Computed values

Within rev-vdW-DF2, the band of the symmetric N-C stretch of CH3 bonded to N (4 modes per cell) at the reacting site after the step Ti(NMe2)4 → Ti(NMe2)3* + NMe2* on Ru(0001) with 0.25 ML of O in hcp hollows, (2×2) (A_cell = 1.0 nm²) (remark: not checked against measurements; the product may have lower forms) is found to have an infrared intensity (per cell, field normal to the surface) of 37 km/mol.